Simulation summary

1. gaseous La(allyl)3, name: tris(allyl)lanthanum: ωB97X-D3(BJ) minimum center–ligand bond length r(La–C) 2.649 angstrom, max. central atom-ligand distance d(La-C) 2.756 angstrom, allyl-La-allyl angle 114 degrees